crystal; system; theory; remark; result
amorphous phase of InGaZnO4 (3 K/ps quench); O atom (bonded to 1 Ga and 3 Zn at 1.85 to 2.09 Å), quenched sample no. 4, free of defects; HSE06 on r2SCAN geometries; "such values missed their lab check; a learned potential made the glass"; ¹⁷O quadrupole coupling C_Q (eQV_zz/h) -3.24 MHz
amorphous In-Zn-O with In:Zn = 1:5; "O atom (of a hydroxyl; neighbours Zn at 1.95 Å (which has 4 O), In at 2.23 Å (5 O); H at 0.996 Å; 1.0 Å from the defect) at interstitial H (charge -1; as a hydroxyl; nearest metals Zn at 2.4 Å, Zn at 2.5 Å, In at 2.6 Å, Zn at 2.7 Å and In at 2.9 Å)"; LAK on r2SCAN geometries; "such values missed their lab check; a learned potential made the glass; it may ionize in a larger cell; metals trap two of the electrons, and in HSE06 such forms are almost never as stable as charge +1"; "¹⁷O quadrupole coupling C_Q (eQV_zz/h) 5.79 MHz; EFG asymmetry parameter η 0.43"
amorphous indium gallium zinc oxide with an atomic ratio of In:Ga:Zn = 1:2:1; "O atom (bonded to 2 In and 1 Ga; 2.77 Å from the defect) at an O vacancy holding one H (charge +1; as H on metal; the missing O was bonded to 1 In and 2 Ga; nearest metals Ga at 1.8 Å, In at 1.9 Å, Ga at 2.2 Å, Ga at 3.6 Å and Ga at 3.7 Å)"; LAK on r2SCAN geometries; "such values missed their lab check; a learned potential made the glass; includes a lasting rearrangement of the glass"; ¹⁷O quadrupole coupling C_Q (eQV_zz/h) 4.75 MHz
amorphous In-Zn oxide (In:Zn = 1:3); "O atom (bonded to 1 In and 3 Zn; 2.70 Å from the defect) at an O vacancy holding two H (charge +2; as one H on metal and a hydroxyl; the missing O was bonded to 3 In and 1 Zn; nearest metals Zn at 2.1 Å, In at 2.1 Å, In at 2.2 Å, In at 2.7 Å and Zn at 2.8 Å)"; r2SCAN meta-GGA; "such values missed their lab check; a learned potential made the glass"; "¹⁷O quadrupole coupling C_Q (eQV_zz/h) 2.64 MHz; EFG asymmetry parameter η 0.89"
amorphous indium gallium zinc oxide with an atomic ratio of In:Ga:Zn = 2:1:1; "O atom (bonded to 4 In; 3.47 Å from the defect) at an O vacancy holding one H (charge +1; as H on metal; the missing O was bonded to 3 In and 1 Zn; nearest metals Zn at 1.9 Å, In at 2.2 Å, In at 2.4 Å, In at 2.6 Å and In at 3.5 Å)"; r2SCAN meta-GGA; "such values missed their lab check; a learned potential made the glass; the sign means little, as η is near 1"; "¹⁷O quadrupole coupling C_Q (eQV_zz/h) 1.80 MHz; EFG asymmetry parameter η 0.95"
amorphous In-Ga-Zn oxide (In:Ga:Zn = 3:1:2); "O atom (neighbours Ga at 1.84 Å (which has 4 O), Ga at 1.87 Å (4 O), Ga at 2.04 Å (5 O); H at 2.11 Å; 2.11 Å from the defect) at interstitial H (charge -1; as H on metal; nearest metals In at 1.7 Å, Ga at 1.9 Å, Zn at 2.9 Å, Ga at 3.0 Å and Ga at 3.2 Å)"; HSE06 on r2SCAN geometries; "such values missed their lab check; a learned potential made the glass; usually not the lowest form at this charge"; "¹⁷O quadrupole coupling C_Q (eQV_zz/h) 6.32 MHz; EFG asymmetry parameter η 0.33"
amorphous In-Ga-Zn oxide (In:Ga:Zn = 2:1:2); "O atom (neighbours Ga at 1.84 Å (which has 4 O), Ga at 1.90 Å (3 O), In at 2.10 Å (5 O); 2.87 Å from the defect) at an O vacancy holding one H (charge -1; as H on metal; the missing O was bonded to 2 Ga and 1 Zn; nearest metals Zn at 1.7 Å, Ga at 1.8 Å, Ga at 2.6 Å, Zn at 2.9 Å and In at 3.2 Å)"; r2SCAN meta-GGA; "such values missed their lab check; a learned potential made the glass; it may ionize in a larger cell; metals trap two of the electrons, and in HSE06 such forms are almost never as stable as charge +1; includes a lasting rearrangement of the glass"; "¹⁷O quadrupole coupling C_Q (eQV_zz/h) 6.30 MHz; EFG asymmetry parameter η 0.36"